Calculated properties

Within DFT-HSE06, rhombohedral CsGeCl3 (R3m) is found to have a theoretical band gap of 2.43 eV.
Within DFT-r2SCAN, hexagonal intermetallic Na3Ra (#194) is found to have a formation energy of 0.04 eV per atom.
Within r2SCAN+rVV10, cubic NiGeSe (#198) is found to have a formation energy of -0.32 eV per atom.
orthorhombic Sr4InGe3 (strontium indium germanide) (#44) was studied in DFT-r2SCAN, where its lowest plasma frequency of any direction equals 0.66 eV, its highest plasma frequency of any direction equals 3.96 eV, its root-mean-square Fermi velocity equals 5.92 10⁵ m/s, its resistivity times mean free path equals 42.6 10⁻¹⁶ Ω m², its resistivity times mean free path, along the best axis equals 19.2 10⁻¹⁶ Ω m² and its resistivity times mean free path, along the worst axis equals 616.6 10⁻¹⁶ Ω m².